Crystal & Case & Method & Remark & Result \\
\hline
gas-phase reaction [ScEt3]2 → 2 ScEt3 & - & a collision-limit estimate on ωB97M(2)//PBE0-D3(BJ) & not checked against measurements & upper-limit estimate of log10(k_∞ / s⁻¹) at T = 200 °C -2.5; upper-limit estimate of log10(k_∞ / s⁻¹) at T = 300 °C 1.4; upper-limit estimate of log10(k_∞ / s⁻¹) at T = 400 °C 4.1 \\
gas-phase reaction Ga(vinyl)3 → Ga(vinyl)2 + vinyl & - & a collision-limit estimate on ωB97M(2)//PBE0-D3(BJ) & not checked against measurements & upper-limit estimate of log10(k_∞ / s⁻¹) at T = 200 °C -20.6; upper-limit estimate of log10(k_∞ / s⁻¹) at T = 300 °C -13.6; upper-limit estimate of log10(k_∞ / s⁻¹) at T = 400 °C -8.7 \\
gas-phase reaction SbH2(NCO) → SbH2 + NCO & - & a collision-limit estimate on PBE0-D3(BJ) & not checked against measurements & upper-limit estimate of log10(k_∞ / s⁻¹) at T = 200 °C -16.4; upper-limit estimate of log10(k_∞ / s⁻¹) at T = 300 °C -10.5; upper-limit estimate of log10(k_∞ / s⁻¹) at T = 400 °C -6.3 \\
gas-phase reaction MoMeCl5 → MoCl5 + Me & - & a collision-limit estimate on PBE0-D3(BJ) & not checked against measurements; at the collision or kT/h limit & upper-limit estimate of log10(k_∞ / s⁻¹) at T = 200 °C 13.0; upper-limit estimate of log10(k_∞ / s⁻¹) at T = 300 °C 13.1 \\
gas-phase reaction SnH2(AsH3) → SnH2 + AsH3 & - & a collision-limit estimate on r2SCAN-D4//PBE0-D3(BJ) & not checked against measurements & upper-limit estimate of log10(k_∞ / s⁻¹) at T = 200 °C 9.5; upper-limit estimate of log10(k_∞ / s⁻¹) at T = 300 °C 10.6; upper-limit estimate of log10(k_∞ / s⁻¹) at T = 400 °C 11.4 \\
gas-phase reaction CuCp(PMe3) → CuCp + PMe3 & - & a collision-limit estimate on ωB97M(2)//PBE0-D3(BJ) & not checked against measurements & upper-limit estimate of log10(k_∞ / s⁻¹) at T = 200 °C -8.2; upper-limit estimate of log10(k_∞ / s⁻¹) at T = 300 °C -3.5; upper-limit estimate of log10(k_∞ / s⁻¹) at T = 400 °C -0.2 \\
gas-phase reaction Nb(nPr)F4 → NbF4 + nPr & - & a collision-limit estimate on CCSD(T)//PBE0-D3(BJ) & not checked against measurements & upper-limit estimate of log10(k_∞ / s⁻¹) at T = 200 °C -5.1; upper-limit estimate of log10(k_∞ / s⁻¹) at T = 300 °C -0.7; upper-limit estimate of log10(k_∞ / s⁻¹) at T = 400 °C 2.4 \\
the gas-phase reaction GeI → Ge + I & - & a collision-limit estimate on CCSD(T)//PBE0-D3(BJ) & not checked against measurements; spin-orbit coupling is treated only roughly & upper-limit estimate of log10(k_∞ / s⁻¹) at T = 200 °C -15.1; upper-limit estimate of log10(k_∞ / s⁻¹) at T = 300 °C -10.0; upper-limit estimate of log10(k_∞ / s⁻¹) at T = 400 °C -6.4 \\
the gas-phase reaction MnI → Mn + I & - & a collision-limit estimate on CCSD(T)//PBE0-D3(BJ) & not checked against measurements & upper-limit estimate of log10(k_∞ / s⁻¹) at T = 200 °C -9.1; upper-limit estimate of log10(k_∞ / s⁻¹) at T = 300 °C -5.0; upper-limit estimate of log10(k_∞ / s⁻¹) at T = 400 °C -2.2 \\
gas-phase reaction GaCl(OH)2 → GaCl(OH) + OH & - & a collision-limit estimate on CCSD(T)//PBE0-D3(BJ) & not checked against measurements & upper-limit estimate of log10(k_∞ / s⁻¹) at T = 200 °C -28.7; upper-limit estimate of log10(k_∞ / s⁻¹) at T = 300 °C -20.5; upper-limit estimate of log10(k_∞ / s⁻¹) at T = 400 °C -14.8 \\
the gas-phase reaction AlH3(CO) → AlH3 + CO & - & a collision-limit estimate on PBE0-D3(BJ) & not checked against measurements & upper-limit estimate of log10(k_∞ / s⁻¹) at T = 200 °C 10.2; upper-limit estimate of log10(k_∞ / s⁻¹) at T = 300 °C 11.2; upper-limit estimate of log10(k_∞ / s⁻¹) at T = 400 °C 11.9 \\
gas-phase reaction CuCp(NMe3) → CuCp + NMe3 & - & a collision-limit estimate on r2SCAN-D4//PBE0-D3(BJ) & not checked against measurements & upper-limit estimate of log10(k_∞ / s⁻¹) at T = 200 °C -1.7; upper-limit estimate of log10(k_∞ / s⁻¹) at T = 300 °C 1.6; upper-limit estimate of log10(k_∞ / s⁻¹) at T = 400 °C 3.9 \\
gas-phase reaction Sb(OMe)3 → Sb(OMe)2 + OMe & - & a collision-limit estimate on r2SCAN-D4//PBE0-D3(BJ) & not checked against measurements & upper-limit estimate of log10(k_∞ / s⁻¹) at T = 200 °C -14.0; upper-limit estimate of log10(k_∞ / s⁻¹) at T = 300 °C -8.3; upper-limit estimate of log10(k_∞ / s⁻¹) at T = 400 °C -4.3 \\
the gas-phase reaction PMe2(SiH3) → PMe2 + SiH3 & - & a collision-limit estimate on r2SCAN-D4//PBE0-D3(BJ) & not checked against measurements & upper-limit estimate of log10(k_∞ / s⁻¹) at T = 200 °C -10.8; upper-limit estimate of log10(k_∞ / s⁻¹) at T = 300 °C -5.8; upper-limit estimate of log10(k_∞ / s⁻¹) at T = 400 °C -2.3 \\
the gas-phase reaction BCl2(NEt2) → BCl(NEt2) + Cl & - & a collision-limit estimate on PBE0-D3(BJ) & not checked against measurements & upper-limit estimate of log10(k_∞ / s⁻¹) at T = 200 °C -36.9; upper-limit estimate of log10(k_∞ / s⁻¹) at T = 300 °C -27.4; upper-limit estimate of log10(k_∞ / s⁻¹) at T = 400 °C -20.7 \\
gas-phase reaction [GaMe2(SMe)]2 → 2 GaMe2(SMe) & - & a collision-limit estimate on ωB97M-V//PBE0-D3(BJ) & not checked against measurements & upper-limit estimate of log10(k_∞ / s⁻¹) at T = 200 °C 5.0; upper-limit estimate of log10(k_∞ / s⁻¹) at T = 300 °C 7.5; upper-limit estimate of log10(k_∞ / s⁻¹) at T = 400 °C 9.3 \\
gas-phase reaction CoCp(CO)(NCMe) → CoCp(CO) + MeCN & NCMe: acetonitrile & a collision-limit estimate on ωB97M-V//PBE0-D3(BJ) & not checked against measurements; unsure, as CCSD(T) disagrees; a ground state's spin is unsure; at the collision or kT/h limit & upper-limit estimate of log10(k_∞ / s⁻¹) at T = 200 °C 13.0; upper-limit estimate of log10(k_∞ / s⁻¹) at T = 300 °C 13.1; upper-limit estimate of log10(k_∞ / s⁻¹) at T = 400 °C 13.1 \\
gas-phase reaction Se(OEt)2 → Se(OEt) + OEt & - & a collision-limit estimate on CCSD(T)//PBE0-D3(BJ) & not checked against measurements & upper-limit estimate of log10(k_∞ / s⁻¹) at T = 200 °C -6.9; upper-limit estimate of log10(k_∞ / s⁻¹) at T = 300 °C -2.2; upper-limit estimate of log10(k_∞ / s⁻¹) at T = 400 °C 1.2 \\
the gas-phase reaction Cu(acac)(thf) → Cu(acac) + THF & acac: acetylacetonato, thf: tetrahydrofuran & a collision-limit estimate on ωB97M(2)//PBE0-D3(BJ) & not checked against measurements & upper-limit estimate of log10(k_∞ / s⁻¹) at T = 200 °C 8.0; upper-limit estimate of log10(k_∞ / s⁻¹) at T = 300 °C 9.7; upper-limit estimate of log10(k_∞ / s⁻¹) at T = 400 °C 11.0 \\
gas-phase reaction BiMe2(iPr) → BiMe2 + iPr & - & a collision-limit estimate on PBE0-D3(BJ) & not checked against measurements & upper-limit estimate of log10(k_∞ / s⁻¹) at T = 200 °C -0.3; upper-limit estimate of log10(k_∞ / s⁻¹) at T = 300 °C 3.2; upper-limit estimate of log10(k_∞ / s⁻¹) at T = 400 °C 5.6 \\
gas-phase reaction WF5(OEt) → WF5 + OEt & - & a collision-limit estimate on r2SCAN-D4//PBE0-D3(BJ) & not checked against measurements & upper-limit estimate of log10(k_∞ / s⁻¹) at T = 200 °C -23.2; upper-limit estimate of log10(k_∞ / s⁻¹) at T = 300 °C -15.6; upper-limit estimate of log10(k_∞ / s⁻¹) at T = 400 °C -10.3 \\
gas-phase reaction SnCl3(OtBu) → SnCl3 + OtBu & - & a collision-limit estimate on r2SCAN-D4//PBE0-D3(BJ) & not checked against measurements & upper-limit estimate of log10(k_∞ / s⁻¹) at T = 200 °C -12.0; upper-limit estimate of log10(k_∞ / s⁻¹) at T = 300 °C -6.5; upper-limit estimate of log10(k_∞ / s⁻¹) at T = 400 °C -2.6 \\
gas-phase reaction MoCl5(SH) → MoCl5 + SH & - & a collision-limit estimate on PBE0-D3(BJ) & not checked against measurements & upper-limit estimate of log10(k_∞ / s⁻¹) at T = 200 °C 9.3; upper-limit estimate of log10(k_∞ / s⁻¹) at T = 300 °C 10.7; upper-limit estimate of log10(k_∞ / s⁻¹) at T = 400 °C 11.8 \\
the gas-phase reaction [La(OH)3]2 → 2 La(OH)3 & - & a collision-limit estimate on CCSD(T)//PBE0-D3(BJ) & not checked against measurements & upper-limit estimate of log10(k_∞ / s⁻¹) at T = 200 °C -6.7; upper-limit estimate of log10(k_∞ / s⁻¹) at T = 300 °C -2.3; upper-limit estimate of log10(k_∞ / s⁻¹) at T = 400 °C 0.9 \\
gas-phase reaction NH2Cl → NH2 + Cl & - & a collision-limit estimate on ωB97M-V//PBE0-D3(BJ) & not checked against measurements & upper-limit estimate of log10(k_∞ / s⁻¹) at T = 200 °C -12.2; upper-limit estimate of log10(k_∞ / s⁻¹) at T = 300 °C -7.2; upper-limit estimate of log10(k_∞ / s⁻¹) at T = 400 °C -3.7 \\
gas-phase reaction BMe2(vinyl) → BMe2 + vinyl & - & a collision-limit estimate on PBE0-D3(BJ) & not checked against measurements & upper-limit estimate of log10(k_∞ / s⁻¹) at T = 200 °C -31.4; upper-limit estimate of log10(k_∞ / s⁻¹) at T = 300 °C -22.5; upper-limit estimate of log10(k_∞ / s⁻¹) at T = 400 °C -16.2 \\
gas-phase reaction [GaMe2I]2 → 2 GaMe2I & - & a collision-limit estimate on PBE0-D3(BJ) & not checked against measurements & upper-limit estimate of log10(k_∞ / s⁻¹) at T = 200 °C 8.1; upper-limit estimate of log10(k_∞ / s⁻¹) at T = 300 °C 9.9; upper-limit estimate of log10(k_∞ / s⁻¹) at T = 400 °C 11.2 \\
the gas-phase reaction GaFCl2 → GaCl2 + F & - & a collision-limit estimate on r2SCAN-D4//PBE0-D3(BJ) & not checked against measurements & upper-limit estimate of log10(k_∞ / s⁻¹) at T = 200 °C -37.7; upper-limit estimate of log10(k_∞ / s⁻¹) at T = 300 °C -28.2; upper-limit estimate of log10(k_∞ / s⁻¹) at T = 400 °C -21.5 \\
gas-phase reaction GaI → Ga + I & - & a collision-limit estimate on r2SCAN-D4//PBE0-D3(BJ) & not checked against measurements; spin-orbit coupling is treated only roughly & upper-limit estimate of log10(k_∞ / s⁻¹) at T = 200 °C -22.4; upper-limit estimate of log10(k_∞ / s⁻¹) at T = 300 °C -16.0; upper-limit estimate of log10(k_∞ / s⁻¹) at T = 400 °C -11.4 \\
gas-phase reaction NI2 → NI + I & - & a collision-limit estimate on r2SCAN-D4//PBE0-D3(BJ) & not checked against measurements & upper-limit estimate of log10(k_∞ / s⁻¹) at T = 200 °C 1.8; upper-limit estimate of log10(k_∞ / s⁻¹) at T = 300 °C 4.2; upper-limit estimate of log10(k_∞ / s⁻¹) at T = 400 °C 5.9 \\
gas-phase reaction [Sc(SH)3]2 → 2 Sc(SH)3 & - & a collision-limit estimate on CCSD(T)//PBE0-D3(BJ) & not checked against measurements & upper-limit estimate of log10(k_∞ / s⁻¹) at T = 200 °C -6.0; upper-limit estimate of log10(k_∞ / s⁻¹) at T = 300 °C -1.4; upper-limit estimate of log10(k_∞ / s⁻¹) at T = 400 °C 1.8 \\
gas-phase reaction Ru(C6H6)(C4H6) → Ru(C4H6) + C6H6 & C4H6: butadiene & a collision-limit estimate on ωB97M-V//PBE0-D3(BJ) & not checked against measurements; unsure, as CCSD(T) disagrees & upper-limit estimate of log10(k_∞ / s⁻¹) at T = 200 °C -13.5; upper-limit estimate of log10(k_∞ / s⁻¹) at T = 300 °C -7.9; upper-limit estimate of log10(k_∞ / s⁻¹) at T = 400 °C -4.0 \\